Calculated properties

L12 PtNi3 [Pm-3m], Pd substituting for Ni, 1 in 24 | GAM | average DOS within approximately ±0.4 eV of the Fermi level: 1.435 states/eV per atom | spin polarization P close to the Fermi level: -72.69 % | cell spin magnetic moment: 20.97 Bohr magnetons | maximum site-projected spin moment: 0.810 Bohr magnetons
In4Hf3 [No. 127], scandium incorporated on the hafnium sublattice (10-fold site), 1 in every 12 substituted | TM | average DOS within approximately ±0.4 eV of the Fermi level: 0.664 states/eV per atom
Mo3Zr9Hf3C13F2 [No. 1], large pair separation | r2SCAN-L | average DOS within approximately ±0.4 eV of the Fermi level: 0.267 states/eV per atom
NiMo2Ti3 [No. 123], neutral vacant nickel site, supercell size: 24 atoms | DFT (r2SCAN) | average DOS within approximately ±0.4 eV of the Fermi level: 1.154 states/eV per atom
Ca2CuO3 [Immm] | DFT-PBEsol | average DOS within approximately ±0.4 eV of the Fermi level: 0.125 states/eV per atom
Zr4Zn2O [P-1] | r2SCAN+D3(BJ)-ATM | average DOS within approximately ±0.4 eV of the Fermi level: 0.730 states/eV per atom
NbSeS [No. 8] | DFT (LDA) | average DOS within approximately ±0.4 eV of the Fermi level: 0.743 states/eV per atom
Mo3VGe5Si3 [No. 6], neutral vacant silicon site (next to 3 Ge, 4 Mo, 2 Si and 1 V), supercell size: 24 atoms | DFT (r2SCAN) | average DOS within approximately ±0.4 eV of the Fermi level: 0.434 states/eV per atom
Bi3Se3O [P63/m], F substituting for O, 1 in 4 | DFT-PBEsol (remark: doubtful) | average DOS within approximately ±0.4 eV of the Fermi level: 0.392 states/eV per atom
SnIr6Sc5 [No. 12], neutral interstitial boron, supercell size: 24 atoms | OFR2 | average DOS within approximately ±0.4 eV of the Fermi level: 0.352 states/eV per atom
ZnNiPdSr [No. 160], neutral zinc-on-palladium antisite defect, supercell size: 32 atoms | optPBE-vdW | average DOS within approximately ±0.4 eV of the Fermi level: 0.514 states/eV per atom
Ti6AsPO [Cm] | DFT (LDA) | average DOS within approximately ±0.4 eV of the Fermi level: 0.718 states/eV per atom
Y2ZnAl [Amm2], neutral Zn-on-Al antisite, 24-atom cell | hybrid DFT (HSE06) | average DOS within approximately ±0.4 eV of the Fermi level: 0.720 states/eV per atom
Ag3AsO4 [P-43n], Ga substituting for As, 1 in 4 | DFT-PBEsol | average DOS within approximately ±0.4 eV of the Fermi level: 0.431 states/eV per atom
Au5Ag2Zn5 [C2/m], neutral Au vacancy (next to 2 Ag, 3 Au and 7 Zn), 36-atom cell | r2SCAN+D4 | average DOS within approximately ±0.4 eV of the Fermi level: 0.271 states/eV per atom
Al2CuNiIr2Zr2 [No. 115], neutral iridium-on-aluminum antisite defect, supercell size: 32 atoms | r2SCAN+rVV10 | average DOS within approximately ±0.4 eV of the Fermi level: 0.549 states/eV per atom
C15 ZrCo2 [Fd-3m], La substituting for Zr, 1 in 8 | TM | average DOS within approximately ±0.4 eV of the Fermi level: 1.275 states/eV per atom
Mo2WTiSi8 [No. 123] | TM | average DOS within approximately ±0.4 eV of the Fermi level: 0.223 states/eV per atom
Ir3Cr [No. 194], neutral vacant chromium site, supercell size: 24 atoms | DFT (r2SCAN) | average DOS within approximately ±0.4 eV of the Fermi level: 0.836 states/eV per atom | spin polarization P close to the Fermi level: 23.72 % | maximum site-projected spin moment: 2.112 Bohr magnetons
ordered Hf1.5Zr0.5CN [No. 12] | DFT (r2SCAN) | average DOS within approximately ±0.4 eV of the Fermi level: 0.218 states/eV per atom
RuMo2V3 [No. 123], manganese incorporated on the ruthenium sublattice, 1 in every 4 substituted | DFT-PBEsol | average DOS within approximately ±0.4 eV of the Fermi level: 0.690 states/eV per atom
Pt5Rh3 [No. 139], neutral vacant platinum site (next to 6 Pt and 6 Rh), supercell size: 32 atoms | DFT-PBEsol | average DOS within approximately ±0.4 eV of the Fermi level: 1.524 states/eV per atom
ordered LaNiGe0.5Si0.5 [No. 99], neutral vacant nickel site, supercell size: 24 atoms | DFT-PBEsol | average DOS within approximately ±0.4 eV of the Fermi level: 0.886 states/eV per atom
In6Se7S [R3m], far pair | r2SCAN+D3(BJ) | average DOS within approximately ±0.4 eV of the Fermi level: 0.169 states/eV per atom | energy of the pair relative to the two isolated defects: 0.056 eV
Ag2MgBa2 [No. 127], aluminum incorporated on the magnesium sublattice, 1 in every 6 substituted | HISS | average DOS within approximately ±0.4 eV of the Fermi level: 0.593 states/eV per atom
V2CS2 [No. 166] | optB88-vdW | average DOS within approximately ±0.4 eV of the Fermi level: 0.387 states/eV per atom
Co6NbTi5 [No. 12], copper incorporated on the cobalt sublattice (next to 5 Co, 2 Nb and 6 Ti), 1 in every 12 substituted | DFT-PBEsol (remark: doubtful: it relaxed to a cell whose proportions differ from the given one's by over 8%) | average DOS within approximately ±0.4 eV of the Fermi level: 0.946 states/eV per atom
VGe2 (vanadium digermanide) [No. 139], neutral interstitial oxygen, supercell size: 27 atoms | hybrid DFT (HSE06) | average DOS within approximately ±0.4 eV of the Fermi level: 0.361 states/eV per atom
CoMn2Ge [No. 216], silicon incorporated on the germanium sublattice, 1 in every 8 substituted | DFT-PBEsol (remark: doubtful) | average DOS within approximately ±0.4 eV of the Fermi level: 0.772 states/eV per atom | spin polarization P close to the Fermi level: 64.67 %
ordered Hf2.5Ti0.5CN2 [No. 164], neutral vacant hafnium site (site 1 of 3), supercell size: 36 atoms | DFT (r2SCAN) | average DOS within approximately ±0.4 eV of the Fermi level: 0.203 states/eV per atom
SnZr6Mg [No. 187], tantalum incorporated on the zirconium sublattice (site 1 of 2), 1 in every 18 substituted | DFT-PBEsol | average DOS within approximately ±0.4 eV of the Fermi level: 0.861 states/eV per atom
Cu3Au-type Pt3Ti | WC (remark: doubtful: the average over energy may be far from the value at the Fermi level itself, and can even change the other way) | average DOS within approximately ±0.4 eV of the Fermi level: 0.758 states/eV per atom